Computed values

aqueous conversion of [Ga(C4H2O4)(H2O)4]⁺ (octahedral, singlet, ligand bound by 2 carboxyl O) to [Ga(C4H2O4)(H2O)5]⁺ (octahedral, singlet, ligand bound by 1 carboxyl O), balanced by liquid water; ligand, in any protonation state: maleate by ωB97M-V/SMD//B3LYP-D4 with 12 explicit outer waters and a learned potential's vibrations (remark: not checked against measurements; unsure by about 10 kJ/mol) => standard Gibbs energy change at 25 °C 15.0 kJ/mol
aqueous conversion of [Sr(OH)(H2O)7]⁺ (distorted square antiprismatic, singlet) to [Sr(OH)(H2O)6]⁺ (pentagonal bipyramidal, singlet), balanced by liquid water by LC-ωPBE-D3(BJ)/SMD//B3LYP-D4 with no outer waters (remark: not checked against measurements) => standard Gibbs energy change at 25 °C 3.8 kJ/mol
aqueous conversion of [CuO(H2O)4]⁺ (square pyramidal, triplet) to [Cu(OH)2(H2O)2]⁺ (square planar, singlet), balanced by liquid water by PBE0-D3(BJ)/SMD//B3LYP-D4 with no outer waters (remark: not checked against measurements) => standard Gibbs energy change at 25 °C 18.8 kJ/mol
the aqueous conversion of [Ge(HO2)2(OH)4]²⁻ (octahedral, singlet, ligand bound by 2 O, protonated at O ×2) to [Ge(HO2)(O2)(OH)3]²⁻ (trigonal bipyramidal, singlet, ligand bound by 2 O, protonated at O), balanced by liquid water; ligand, in any protonation state: peroxide by r²SCAN-D4/SMD//B3LYP-D4 with no outer waters (remark: not checked against measurements) => standard Gibbs energy change at 25 °C 14.2 kJ/mol